Simulation summary

* slab model of the monoclinic ZrO2 (001) surface (P21/c, free-standing, 2 cation layers), exchange of one O for 2 F on both faces, 2 per face per 27 Å² cell: r²SCAN+rVV10 (remark: the same calculation in HSE06 missed its lab check; the k-mesh can miss a band edge) ionisation energy (from the bulk band edge, mean of both faces) 9.71 eV
* slab model of the monoclinic HfO2 (100) surface (P21/c, free-standing, 7 cation layers), pristine surface: r²SCAN+rVV10 (remark: the same calculation in HSE06 missed its lab check; the k-mesh can miss a band edge) ionisation energy (from the bulk band edge, face with the higher vacuum level) 7.92 eV, ionisation energy (from the bulk band edge, face with the lower vacuum level) 7.69 eV
* freestanding Hf0.5Zr0.5O2 membrane with (001) faces and 8 cation layers, derived from the tetragonal P42/nmc polymorph, indexed with a = 3.6 Å, b = 3.6 Å, c = 5.2 Å, alternating Hf/Zr layers, no adsorbates: r²SCAN+rVV10 (remark: the same calculation in HSE06 missed its lab check; the k-mesh can miss a band edge) ionisation energy (from the bulk band edge, mean of both faces) 8.25 eV